Relaxed structures from a DFT study of perovskite SrZrO3 with 1 In for Zr and 1 Ta for Zr in 8 formula units; lowest arrangement found, stress-free

They can include metastable forms, forms that only their symmetry keeps from distorting, and reference structures, such as a clean host or a free molecule. Many lattices were held, and may come from another functional. Learned potentials proposed many of the starting structures, and made any amorphous part.

A crystal, started in the perovskite structure (InSr8TaZr6O24), relaxed in PBEsol with the lattice free:
{"group": "P-1", "cell": {"a": 8.141, "b": 8.162, "c": 8.185, "alpha": 89.47, "beta": 89.98, "gamma": 89.94}, "sites": [["In", "1g", 0, 0.5, 0.5], ["O", "2i", 0.0351, 0.2575, 0.0343], ["O", "2i", 0.039, 0.5359, 0.2338], ["O", "2i", 0.0417, 0.0347, 0.7521], ["O", "2i", 0.0436, 0.7544, 0.5351], ["O", "2i", 0.2424, 0.5251, 0.9562], ["O", "2i", 0.249, 0.9528, 0.0307], ["O", "2i", 0.2506, 0.0306, 0.4503], ["O", "2i", 0.2545, 0.449, 0.5253], ["O", "2i", 0.4571, 0.7505, 0.5368], ["O", "2i", 0.4576, 0.0375, 0.7504], ["O", "2i", 0.4609, 0.251, 0.0392], ["O", "2i", 0.4631, 0.5385, 0.2477], ["Sr", "2i", 0.2471, 0.2729, 0.2659], ["Sr", "2i", 0.2482, 0.7617, 0.2744], ["Sr", "2i", 0.2488, 0.2637, 0.7639], ["Sr", "2i", 0.2491, 0.7689, 0.7603], ["Ta", "1c", 0, 0.5, 0], ["Zr", "1a", 0, 0, 0], ["Zr", "1b", 0, 0, 0.5], ["Zr", "1d", 0.5, 0, 0], ["Zr", "1e", 0.5, 0.5, 0], ["Zr", "1f", 0.5, 0, 0.5], ["Zr", "1h", 0.5, 0.5, 0.5]]}

A crystal, started in the perovskite structure (InSr8TaZr6O24), relaxed in r2SCAN+rVV10 with the lattice free:
{"group": "P-1", "cell": {"a": 8.162, "b": 8.178, "c": 8.2, "alpha": 89.62, "beta": 89.99, "gamma": 89.95}, "sites": [["In", "1g", 0, 0.5, 0.5], ["O", "2i", 0.034, 0.258, 0.0332], ["O", "2i", 0.0363, 0.5346, 0.234], ["O", "2i", 0.0407, 0.0335, 0.7521], ["O", "2i", 0.0417, 0.7539, 0.5337], ["O", "2i", 0.2419, 0.525, 0.9589], ["O", "2i", 0.2489, 0.9547, 0.0309], ["O", "2i", 0.2506, 0.0303, 0.4521], ["O", "2i", 0.2539, 0.452, 0.5245], ["O", "2i", 0.4586, 0.0375, 0.7504], ["O", "2i", 0.4589, 0.7505, 0.5368], ["O", "2i", 0.4624, 0.2511, 0.0393], ["O", "2i", 0.465, 0.5385, 0.2477], ["Sr", "2i", 0.2469, 0.2713, 0.2652], ["Sr", "2i", 0.2479, 0.7604, 0.2729], ["Sr", "2i", 0.2484, 0.2633, 0.7618], ["Sr", "2i", 0.2487, 0.7665, 0.7593], ["Ta", "1c", 0, 0.5, 0], ["Zr", "1a", 0, 0, 0], ["Zr", "1b", 0, 0, 0.5], ["Zr", "1d", 0.5, 0, 0], ["Zr", "1e", 0.5, 0.5, 0], ["Zr", "1f", 0.5, 0, 0.5], ["Zr", "1h", 0.5, 0.5, 0.5]]}

A crystal, started in the perovskite structure (InSr8TaZr6O24), relaxed in LDA with the lattice free:
{"group": "P-1", "cell": {"a": 8.069, "b": 8.094, "c": 8.115, "alpha": 89.4, "beta": 89.98, "gamma": 89.95}, "sites": [["In", "1g", 0, 0.5, 0.5], ["O", "2i", 0.0369, 0.2573, 0.0352], ["O", "2i", 0.0399, 0.5369, 0.2343], ["O", "2i", 0.0436, 0.0358, 0.7519], ["O", "2i", 0.0443, 0.754, 0.5365], ["O", "2i", 0.2425, 0.5262, 0.9547], ["O", "2i", 0.249, 0.9499, 0.0315], ["O", "2i", 0.2506, 0.0306, 0.4478], ["O", "2i", 0.2541, 0.448, 0.5259], ["O", "2i", 0.4556, 0.0386, 0.7503], ["O", "2i", 0.4563, 0.7505, 0.5384], ["O", "2i", 0.4586, 0.2509, 0.0406], ["O", "2i", 0.4619, 0.5401, 0.2478], ["Sr", "2i", 0.2467, 0.2742, 0.2669], ["Sr", "2i", 0.248, 0.762, 0.2759], ["Sr", "2i", 0.2488, 0.2649, 0.7654], ["Sr", "2i", 0.2492, 0.7703, 0.7612], ["Ta", "1c", 0, 0.5, 0], ["Zr", "1a", 0, 0, 0], ["Zr", "1b", 0, 0, 0.5], ["Zr", "1d", 0.5, 0, 0], ["Zr", "1e", 0.5, 0.5, 0], ["Zr", "1f", 0.5, 0, 0.5], ["Zr", "1h", 0.5, 0.5, 0.5]]}
